DFT results

Formula  Space group  System  Method  Remark  Principal ¹³C hyperfine coupling constant of smallest magnitude [MHz]  Principal ¹³C hyperfine coupling constant of intermediate magnitude [MHz]  Principal ¹³C hyperfine coupling constant of largest magnitude [MHz]  Core-polarization contribution to the ¹³C isotropic hyperfine coupling constant [MHz]
cubic diamond (C)  -  divacancy (V_C–V_C), charge 0, spin 1, about C2 symmetry, nucleus: C with 4 C at 1.53 to 1.55 Å, 2.43 Å from the atom with the most spin, mean of 6 alike  HSE06  the ground state is unsure; may be spin-contaminated  12.1  12.2  18.7  -1.98
4H-SiC  P63mc  Ge on Si's site next to a vacancy of C, 4H polytype, charge +1, spin 1/2, on the hexagonal site of Si and the quasi-cubic site of C, about Cs symmetry, nucleus: C with 3 Si at 1.87 to 1.88 Å and 1 Ge at 1.95 Å, 3.75 Å from the atom with the most spin, mean of 2 alike  HSE06  -  19.0  19.2  31.1  -3.89